First-principles data

Compound & System & Theory & Remark & Energetically favored charge state with the Fermi level at the top of the valence band of amorphous InGaZnO₄ [e] & Defect charge state with the Fermi level at the conduction band edge of amorphous InGaZnO₄ [e] \\
\hline
Zn substituting for Al near the a-Al₂O₃/a-InGaZnO₄ interface & distance to interface 1 = 5.0 Å, in a-Al₂O₃, O coordination number 5 & HISS & one site in one model; shallow levels aren't counted & 1 & -1 \\
missing silicon atom with 3 added H near the interface of amorphous SiO₂ on amorphous InGaZnO₄ & distance from interface 1 into the amorphous SiO₂: 1.8 Å & HSE06 & one site in one model; shallow levels aren't counted; includes a wider rearrangement of the stack & 3 & -1 \\